Simulation summary

Ti2Nb3Ta2C7 in Cm, V_C^{0} defect (site 3 of 7), 42-atom simulation cell; DFT-r2SCAN; electronic DOS in a window of about ±0.4 eV centered on the Fermi energy 0.316 states/eV per atom
BaAuZn2Ga in I4mm, Hf_Ba defect, 1/5 substitution; DFT-HSE06; electronic DOS in a window of about ±0.4 eV centered on the Fermi energy 0.385 states/eV per atom